HSE06 run on V4Mn in I4/m finished: energy of formation = 0.15 eV per atom
N12 run on Fe1 Mn2 Pd6 in Fmmm (remark: not the ground state) finished: density of states within about 0.2 eV of the Fermi level = 0.881 states/eV per atom, spin polarisation near the Fermi level = -34.84 %, largest spin moment on one atom = 3.601 μB
PBEsol run on Cd5 O1 Te4 in I-4m2, uniaxially strained by -3.6% along [001] finished: hole mass (harmonic mean over directions) = 0.772 m_e, energy relative to the unstrained cell = 2.967 meV/atom, uniaxial stress, positive in tension = -0.892 GPa
r2SCAN run on Bi1 Ni1 Pd6 in P4/mmm, uniaxially strained by -2% along [001] (remark: doubtful) finished: orbital moment of the most magnetic element = 0.062 μB, energy relative to the unstrained cell = 0.832 meV/atom, uniaxial stress, positive in tension = -0.999 GPa
PBEsol run on filled skutterudite CaRu4Sb12 finished: bulk modulus = 96 GPa
PBEsol run on Ba1 Fe2 O5 Sm1 in P4/mmm finished: largest spin moment on one atom = 5.107 μB
PBEsol+DMFT run on CoNiInSb in Pmma, +1.5% biaxial strain in the (100) plane finished: largest lasting moment of a d shell in the paramagnet = 0.556 μB, largest instantaneous moment of a d shell = 1.461 μB, mass enhancement of the quasiparticles = 1.925
vdW-DF2 run on Co1 Ga1 V2 in Immm, shear strain of +1.12% between the [001] and [010] directions finished: density of states within about 0.2 eV of the Fermi level = 1.099 states/eV per atom, mean Fermi velocity = 2.331 10⁵ m/s, energy relative to the unstrained cell = 0.349 meV/atom, shear stress = 0.775 GPa